Simulation summary

When Pnma Sr3GeO(100) on Pa-3 MgTe2(110), fit 2 is calculated with r2SCAN+rVV10 with HSE06 band edges, the valence offset (film less substrate) is 1.69 eV and the conduction offset (film less substrate) is 0.610 eV. When Fm-3m PbS(100) on I4/mmm Ba2ZrO4(001) is calculated with r2SCAN+rVV10 with HSE06 band edges, the valence offset (film less substrate) is 2.60 eV and the conduction offset (film less substrate) is -1.57 eV. We ran r2SCAN+rVV10 with HSE06 band edges on Pnma SrCaSi(001) on P63/mmc MoTe2(0001) and found that its valence offset (film less substrate) is 0.762 eV and its conduction offset (film less substrate) is 0.394 eV. We ran r2SCAN+rVV10 with HSE06 band edges on trigonal HfSe2(0001) on a cubic CaF2(111) substrate, lattice match 2 and found that its valence offset (film less substrate) is 3.75 eV and its conduction offset (film less substrate) is -4.74 eV.